Computed values

| Compound | Case | Theory | Stretched Rh-C bond length in the TS geometry (bond breaking) [Å] | Transition-state imaginary-mode wavenumber with immobile slab atoms, sign dropped [cm^-1] | q_Bader(ads) at the TS [e] | ZPE correction to the forward barrier [eV] |
|---|---|---|---|---|---|---|
| reaction RhCp(CO)2* → RhCp(CO)* + CO* on Rh(111) precovered with 10.2 O per nm² | 1.57 nm² cell | rev-vdW-DF2 | 3.01 | 52 | 0.40 | 0.00 |